DFT results

r2SCAN predicts that an In atom (bonded to 5 O; 3.89 Å from the defect) at an O vacancy holding one H (charge -1; as H on metal; the missing O was bonded to 1 In and 3 Zn; nearest metals Zn at 1.7 Å, In at 2.0 Å, Zn at 2.3 Å, Zn at 3.1 Å and Zn at 3.2 Å) in amorphous InGaZnO4 of low density (4.75 g/cm³) (remark: such values missed their lab check, which had only other elements; a learned potential made the glass; it may ionize in a larger cell; metals trap two of the electrons, and in HSE06 such forms are almost never as stable as charge +1) has a ¹¹⁵In nuclear quadrupole coupling constant (C_Q) of -106 MHz and an EFG asymmetry parameter η of 0.63.